At the r²SCAN+rVV10 level, Ni8ZnSi2 in #71 shows a calculated energy gap of 0.00 eV.
According to DFT-HSE06, a neutral Sc-on-La antisite in MgLaScIn in F-43m (32-atom cell) has a DOS near EF (about ±0.4 eV) of 0.593 states/eV per atom.